{"formula": "Tm2S3", "sg": "P6_3/mcm, no. 193", "xc": "r2SCANh", "remark": "4f levels left out", "calculated band gap [eV]": 2.4, "experiment": "Tm2S3 (cubic): band gap = 2.43 eV"}
{"formula": "ReN", "sg": "P-3m1, no. 164", "xc": "DFT-HSE06", "calculated band gap [eV]": 0.0}
{"formula": "CuGe2O5", "sg": "Pmma, no. 51", "xc": "r2SCAN+rVV10", "calculated band gap [eV]": 0.6}
{"formula": "NaFe3Pt2O9", "sg": "P6_3/mcm, no. 193", "xc": "r2SCAN+U", "calculated band gap [eV]": 1.2}